First-principles data

NaCuC₂ in P4/mmm, -1% (110) biaxial strain
functional: DFT-r2SCAN
softest optical mode frequency at q = 0 (negative if unstable): 99.14 cm-1

paramontroseite VO₂, +1% (001) biaxial strain
functional: MACE-MPA-0 (machine-learned potential)
remark: doubtful: it relaxed to a cell whose proportions differ from the given one's by over 8%; without LO-TO splitting
top zone-centre optical mode: 690 cm-1
measured: unstrained VO2 (low-temperature phase, P21/c): highest zone-centre phonon = 710 cm⁻¹ (infrared-active, E perpendicular to a_m, infrared spectroscopy)

TaPd₂Zn in P4/mmm
functional: MACE-MPA-0 (machine-learned potential)
mean atomic volume: 15 Å³ per atom

Hf2B in R-3m
functional: vdW-DF3-opt2
ΔH_f: -0.5 eV/atom